Crystal & Symmetry & Theory & Calculated Eg^dir [eV] \\
\hline
rhombohedral B₂AsSb & R3m, rhombohedral & DD-r²SCANH & 1.798 \\